First-principles data

Ba2Zn3Se [R-3m] / r2SCAN+rVV10, for the best-conducting or the mean polarisation / energy of the first plasmon for the polarisation of highest conductivity or averaged over polarisations 9.64 eV
C14 Be₂Mo / r2SCAN, for the best-conducting or the mean polarisation / energy of the first plasmon for the polarisation of highest conductivity or averaged over polarisations 7.97 eV
Na3BaHg2 [P6/mmm] / r2SCAN, for the best-conducting or the mean polarisation / energy of the first plasmon for the polarisation of highest conductivity or averaged over polarisations 6.01 eV
InHg₂Mg₃ [Pmma] / r2SCAN, for the best-conducting or the mean polarisation / energy of the first plasmon for the polarisation of highest conductivity or averaged over polarisations 10.24 eV
Zr₂HfB₄Cl₂ [P3̄m1], wavelength: 633, thickness: 10 / r2SCAN, for the best-conducting or the mean polarisation / energy of the first plasmon for the polarisation of highest conductivity or averaged over polarisations 22.52 eV
CeMg2Si2-type Pd₂BaAs₂ / r2SCAN, for the best-conducting or the mean polarisation (remark: above a zero of ε1 at 1.56 eV that is too damped to count) / energy of the first plasmon for the polarisation of highest conductivity or averaged over polarisations 12.40 eV
Bi₃PtBa [I4mm], wavelength: 633, thickness: 10 / PBEsol, for the best-conducting or the mean polarisation (remark: above a zero of ε1 at 0.65 eV that is too damped to count) / energy of the first plasmon for the polarisation of highest conductivity or averaged over polarisations 10.50 eV
SnSb₂ [P3̄m1] / r2SCAN, for the best-conducting or the mean polarisation / energy of the first plasmon for the polarisation of highest conductivity or averaged over polarisations 5.08 eV